Cl-covered Si(100)-p(2×1) with all dimers doubly occupied (one Cl per dimer Si), surface Si atom (bonded to 3 Si, and to C of the adsorbate; 1.9 Å below the adsorbate-free surface's top heavy atom) beside reacted AlMe2(OiPr) (split into C4H10AlClO (with Cl from the slab, with no bond to the surface) and CH3 (on Si)), areal coverage of 0.85 per square nanometer
functional: r2SCAN ΔSCF on r2SCAN+rVV10 geometries
remark: its lab check passed, but had no case like this; other products may be lower
core-level Si 2p3/2 binding energy (from the vacuum level of the adsorbate-free surface, calibrated to one measured line): 105.12 eV
core-level Si 2p3/2 binding-energy shift (relative to the substrate's own line): 0.19 eV
initial-state part of the Si 2p3/2 shift (relative to the substrate's own line): -0.02 eV
final-state (screening) part of the Si 2p3/2 shift (relative to the substrate's own line): 0.21 eV